Calculated properties

- triclinic ordered GeSe₀.₇₅S₀.₂₅ (P1̄, #2), Mo_Ge, ordered alloy, 2i site coordinated by 1 S and 2 Se, mean distance 2.53 Å: r²SCAN+rVV10 shortest Mo–Ge separation, defect charge -2 2.48 Å, displacement of Mo from the lattice site in charge state -2 0.86 Å
- reaction Rh(EtCp)(cod)* → Rh(EtCp)* + cod* on Rh(211) precovered with 7.9 O per nm², 1.78 nm² cell, cod: 1,5-cyclooctadiene: RPBE//rev-vdW-DF2 (remark: the layer rearranges into a higher form than its reference, and a lower one may exist; DFT didn't follow the whole path) Ea,app (from the gas-phase reactant) 2.39 eV
- initially clean α-Al₂O₃(11̄02) slab in which 1.6 oxygen atoms per nm² have each been exchanged for 2 Cl, reaction O(surface) + 2 HCl(g) → 2 Cl(surface) + H2O(g), 1.22 nm^2 surface supercell: RPA@PBEsol//r²SCAN+rVV10 (remark: not checked against measurements; a rebuilt layer, which a real surface needn't reach) avg. reaction energy, zero to current coverage -1.09 eV
- diamond (C), O_C–O_C pair, charge +1, spin 1/2, about Cs symmetry, nucleus: C with 4 C at 1.53 to 1.55 Å, 2.34 Å from the atom with the most spin: PBEsol on HSE06 geometries ¹³C isotropic hyperfine parameter a_iso 26.4 MHz, anisotropic ¹³C HFC A_aniso (A∥ = A_iso + 2A_aniso) 3.05 MHz, net unpaired spin inside the atomic Voronoi polyhedron 0.027 electrons
- o-phase Hf₀.₅Zr₀.₅O₂ with W(001) top and bottom electrodes and 6.0 added O per nm², added O atom (bonded to 2 Zr at 2.04 to 2.06 Å and 1 W at 2.07 Å; 1.9 Å into the orthorhombic Hf0.5Zr0.5O2 from the electrode's outer plane that the polarization points towards) at interstitial O (1.9 Å into the orthorhombic Hf0.5Zr0.5O2 from the electrode's outer plane that the polarization points towards) in a stack: r²SCAN ΔSCF (remark: atoms' shifts narrowly missed their lab check; one small model of the interface; the stack has a lower, rebuilt form; includes a wider rearrangement of the stack; the shift's zero is unsure by a few tenths of an eV) O 1s core-level binding-energy shift relative to the mean line 3 to 5.5 Å from the metal in the defect-free orthorhombic Hf₀.₅Zr₀.₅O₂ -0.56 eV
- Zn at the Σ19(331)[11̄0] STGB in fcc Cu, replacing the least crowded copper atom, one solute atom for every 1.11 nm²: DFT (r2SCAN) (remark: this method missed its lab check) segregation energy from substitutional solution in bulk copper (negative when the solute is bound) -0.07 eV
- Mg-substituted Si₃Ge (P-4m2, 2.08% of Si atoms replaced, dopant density 7.5×10²⁰ cm⁻³), chemically ordered alloy, neutral supercell dopants, site coordinated by 2 Si + 2 Ge, host r2SCAN lattice constants, mm2 site symmetry, SOC neglected: HSE06 on r²SCAN geometries (remark: not checked against measurements; its carriers are neither clearly free nor bound) dopant-induced CB edge shift (host-core reference) 0.062 eV, spectral weight retained by the conduction band edge 93 %, Mg character at the bottom of the conduction band 0.6 %
- H-terminated Ge(111) (one H per surface Ge atom), etch step (*Ge)GeCl3 → *GeCl + GeCl2(g) (GeCl2 leaving; once the site has reacted with 2 HCl), supercell cross-section 1.25 nm²: transition-state theory on RPBE//r²SCAN+rVV10 (remark: r2SCAN+rVV10 missed its lab check on barriers) log₁₀[k(25 °C)/s⁻¹] for the barrier-crossing step 4.6, log₁₀[k(250 °C)/s⁻¹] for the barrier-crossing step 8.4, log₁₀[k(600 °C)/s⁻¹] for the barrier-crossing step 10.5
- reaction SiH₂Cl₂* → SiHCl₂* + H* on Si-terminated IrSi(011) (axes b < a < c) precovered with 5.1 F per nm², cell cross-section 1.57 nm^2: rev-vdW-DF2 (remark: this method missed its lab check on clean surfaces' barriers) reverse reaction barrier with respect to separately adsorbed products 1.45 eV
- aqueous cleavage of the Si-B bond of SiH2(OH)-BH3⁻ (a cluster model of boron-doped silicon) by F⁻ with NH4⁺, 3 additional explicit water molecules, 1 M preassociated etchant, direct pathway without adduct formation: B3LYP-D4/C-PCM (remark: this method missed its lab check) G(top) − G(bottom) at 25 °C for the two points that set the ωB97M-V barrier 114.4 kJ/mol
- a-HfO₂/ML-MoS₂, O atom (bonded to 3 Hf at 1.98 to 2.20 Å; 2.4 Å from the defect's centre; 2.6 Å into the amorphous HfO2 from the interface) at an O dangling bond (backed by three Hf) (charge -1; 1.5 Å into the amorphous HfO2 from the interface) in a stack: HSE06 ΔSCF on HSE06+D3(BJ) geometries (remark: atoms' shifts narrowly missed their lab check; one small model of the interface) O 1s chemical shift relative to the same atom in the absence of the defect -0.22 eV
- interstitial O near the interface of Si4O5N2 on Si(001), 2.7 Å into the amorphous Si4O5N2 from interface 1, bonded to 1 N + 1 Si at charge 0, bonded to 2 Si at charge -2: DFT (r2SCAN) (remark: one site in one model; shallow levels aren't counted) preferred charge state for a Fermi level at the Si valence-band edge -1 e, defect charge state with the Fermi level at the Si conduction band edge -2 e
- an extra Si atom in amorphous W50Si20N30, relaxed from the largest voids, mean over sites: DFT (r2SCAN) (remark: not checked against measurements; a learned potential made the glass; the glass settled further at some sites) solution energy with respect to elemental bulk Si 0.66 eV
- wurtzite CdSe (P6₃mc, #186), Ni_Cd, at the chemical-potential limit giving the lowest formation energy, Δμ(Ni) = 0 eV, Δμ(Cd) = -0.7 eV (elemental references): r²SCAN+rVV10 with HSE06 band edges (remark: not checked against measurements) defect formation energy at the valence band maximum (q = +1) 0.48 eV, defect formation energy at the valence band maximum (q = 0) 0.73 eV, defect formation energy at the valence band maximum (q = -1) 2.46 eV, ΔHf (EF = E_VBM + Eg/2) 0.73 eV
- HNMe2 adsorbed on GaAs(110), with one OH on each top Ga and one H on each top As, coverage 0.74 per nm², reacted: C2H8N (with H from the surface, unbound): r²SCAN+rVV10 (remark: not checked against measurements; the surface is metastable, as it has a lower form; other products may be lower) ΔE_ads, reactive, from the gas phase (exothermic < 0) -1.68 eV
- amorphous In-Ga-Zn-O (In:Ga:Zn = 2:3:1), O atom (neighbours Ga at 1.89 Å (which has 4 O), Zn at 2.11 Å (5 O), In at 2.19 Å (6 O), In at 2.43 Å (5 O)), defect-free, melt-quenched sample 5, broadened by 1 eV, energy scale aligned to the experimental peak of ZnO: LAK with a full core hole on r²SCAN geometries (remark: not checked against measurements; a learned potential made the glass) X-ray absorption cross-section σ at O K-edge peak 1 of 3 0.87 Mb, O K-edge absorption cross section at the 2nd of 3 peaks 0.76 Mb, O K-edge absorption cross section at the 3rd of 3 peaks 0.62 Mb
- reaction Ir(MeCp)(cod)* → Ir(cyclo[CCH2CH2CHCHCH2CH2CH])(MeCp)* + H* on Ir(111) precovered with 7.4 O per nm², 1.61 nm² cell, cod: 1,5-cyclooctadiene: r²SCAN+rVV10//rev-vdW-DF2 (remark: the same calculation in rev-vdW-DF2 missed its lab check on clean surfaces' barriers; includes a transfer of charge that depends on the cell, and is probably overstated) activation energy (Ea) relative to the adsorbed reactant state 1.09 eV
- Si–O bond cleavage in water of the SiON model cluster Si(NH₂)(OH)₂–OSiH₃ by HF with added HCl, 1 M pre-complexed etchant, +3 explicit H2O, associative route: LC-ωPBE-D3(BJ)/SMD//B3LYP-D4 (remark: this method missed its lab check; probably overstates the barrier, as another protonated group would leave first) free energy of activation ΔG_act (25 °C, max. rise from reactants or any prior minimum) 42.8 kJ/mol, per-bond log10 TST rate (rate in s⁻¹) for 1 M preassociated etchant at T = 25 °C 5.3
- water-mediated cleavage of the Si-O bond of Si(CH₂CH₂CF₃)(OH)₂-OSiH₃ in the aqueous phase (cluster stand-in for a low-k film or silane monolayer), neat H₂O, associative path, 3 added explicit H₂O: PBE0-D3(BJ)/SMD//B3LYP-D4 (remark: this method missed its lab check) free energy of the pre-reaction complex with respect to the isolated reactants at 25 °C 7.0 kJ/mol, relative Gibbs energy of the intermediate adduct (25 °C, separated reactants taken as zero) 99.4 kJ/mol, G_rel of the product complex (25 °C, reference: infinitely separated reactants) 22.2 kJ/mol
- a-In-Ga-O (cation ratio In:Ga = 1:1), O atom (bonded to 1 In and 2 Ga; 3.54 Å from the defect) at an O vacancy with one H 4.3 Å away (charge -1; as H on metal; the missing O was bonded to 1 In and 2 Ga; the metals nearest to the vacant site are Ga at 1.6 Å, Ga at 1.7 Å, In at 1.8 Å, Ga at 2.7 Å and Ga at 4.2 Å): LAK on r²SCAN geometries (remark: such values missed their lab check; a learned potential made the glass; metals trap two of the electrons, and in HSE06 such forms are almost never as stable as charge +1) C_Q(¹⁷O) 5.38 MHz
- amorphous Ga-Zn oxide (Ga:Zn = 5:1), Ga atom (bonded to 4 O; 3.75 Å from the defect) at an O vacancy holding two H (charge +2; as one H on metal and a hydroxyl; the missing O was bonded to 3 Ga; nearest metals Ga at 1.8 Å, Ga at 1.8 Å, Ga at 2.5 Å, Ga at 3.3 Å and Ga at 3.4 Å): HSE06 on r²SCAN geometries (remark: such values missed their lab check; a learned potential made the glass) C_Q (e²qQ/h) of ⁷¹Ga 13.6 MHz
- the reactant complex of the gas-phase abstraction Co(Me-amd)2 + CH3 → Co(CH3NC(CH2)NCH3)(Me-amd) + CH4, quintet; Me-amd: N,N'-dimethylacetamidinate: r²SCAN-D4//ωB97X-D3(BJ) (remark: not checked against measurements) ΔH_298 with respect to the isolated reactants -7.5 kJ/mol
- rutile SnO2 (P42/mnm), P on O's site, net spin 0 μB at charge +7 and 1 μB at charge +6, in a metastable form at charge +6: DFT (r2SCAN) (remark: it has rearranged away from the named sites; one charge is never the lowest (negative U); an unsure charge correction; such barriers missed their lab check, and real ones can be far lower) classical barrier to hole trapping by the defect in charge state +6, from configuration-coordinate curves 0.04 eV
- Al2SbAs (P-4m2), Se on Sb's site, an ordered alloy, in the growth that favours it most, with chemical potentials relative to the elements of -1.65 eV for Se and -0.48 eV for Sb: r²SCAN+rVV10 with HSE06 band edges + a hydrogenic model with r²SCAN's band mass (remark: not checked against measurements) defect formation energy at the valence band maximum (q = 0) 0.74 eV
- ZrO₂ on SiO₂/Si(001), O atom (bonded to 2 Si at 1.65 to 1.66 Å with an angle of 142°; 3.0 Å from the defect's centre; 0.1 Å into the Si from the Si/SiO2 interface at the channel's upper face) at interstitial H (charge 0; spin moment 1 μB; 1.3 Å into the amorphous SiO2 from the Si/SiO2 interface at the channel's upper face) in a stack: hybrid DFT (HSE06) (remark: one small model of the interface) IAO atomic charge of oxygen in the electronic ground state -0.89 e
- extra O atom at an interstitial site near the amorphous Al₂O₃/amorphous SiO₂ interface, 5.5 Å inside a-Al₂O₃ from interface 2, coordinated by 1 O (q = +2) or 2 Al (q = -2), EF = EV of a-Al₂O₃, O₂ molecule reference: HISS (remark: one site in one model; the defect moves or rebonds away from this site; its depth differs with its charge; not checked against measurements) formation energy, charge state -1 3.68 eV
- 4H-SiC(000-1), with one H on each top C atom, removal of one surface atom as Si(g), 0.98 nm² cell: r²SCAN+rVV10 (remark: not checked against measurements; an upper bound; on the hexagonally stacked one of this polytype's two terraces) removal energy at the easiest site found, with any ligands taken from the surface 12.43 eV
- GaP:Se (F-43m, [Se] = 1.5×10²¹ cm⁻³, 6.25% of the P sublattice), periodic dopants in charge state q = 0, undoped lattice parameters from r2SCAN, w/o SOC: TASK on r²SCAN geometries (remark: not checked against measurements) EF − EC (rigid-band approximation, undoped host at the same electron concentration) 0.314 eV, electronic density of states at EF from the undoped band structure, rigidly filled with the same number of conduction electrons 9.7e+21 per eV per cm³
- a-Ga-Zn-O (cation ratio Ga:Zn = 1:2), Zn atom (bonded to 5 O; 2.35 Å from the defect) at interstitial H (charge -1; as a hydroxyl; nearest metals Zn at 2.2 Å, Zn at 2.4 Å, Zn at 2.4 Å, Zn at 2.4 Å and Zn at 2.7 Å): HSE06 on r²SCAN geometries (remark: such values missed their lab check; a learned potential made the glass; metals trap two of the electrons, and in HSE06 such forms are almost never as stable as charge +1; includes a lasting rearrangement of the glass) ⁶⁷Zn quadrupolar coupling constant C_Q -17.4 MHz
- a-In-Zn-O (cation ratio In:Zn = 5:1), O atom (neighbours In at 2.11 Å (which has 5 O), In at 2.14 Å (5 O), In at 2.20 Å (5 O); 3.22 Å from the defect) at an O vacancy (charge +2; the missing O was bonded to 3 In; nearest metals In at 2.3 Å, In at 2.5 Å, In at 3.0 Å, In at 3.6 Å and In at 3.7 Å): DFT (r2SCAN) (remark: not checked against measurements; a learned potential made the glass; includes a lasting rearrangement of the glass; without the cell's charged background, about 0.2 eV higher per unit of positive charge; with the core hole its sign may differ) O 1s binding energy shift without final-state effects, relative to the O average in the defect-free film -0.03 eV, O 1s BE shift (initial state only, same atom, defective minus pristine) -0.56 eV
- 4H-SiC (P63mc) with Ti on 6.25% of the C sites (3.0×10²¹ cm⁻³), periodic array of neutral dopants, site beside 4 Si (quasi-cubic), at the undoped r2SCAN lattice, site symmetry m, no spin-orbit coupling: HSE06 on r²SCAN geometries (remark: not checked against measurements; the structure may be peculiar to so small a cell) doping-induced shift of the lowest sublevel of the split valence band edge -0.277 eV, share of the valence-band-edge spectral weight in the lowest split level 37 %, energy of the second-lowest VBM-derived level in the doped crystal relative to the undoped VBM -0.235 eV, spectral weight of the second-lowest VBM-derived level 32 %
- wurtzite ZnO with 8.33% Na and 8.33% Al on the cation sublattice, stress-free, single Zn₄₀Na₄Al₄O₄₈ special quasirandom structure, lowest-barrier path found without constraints for polarization reversal in 48 formula units: DFT (LDA) (remark: not checked against measurements) activation barrier for ferroelectric switching 53.3 meV per formula unit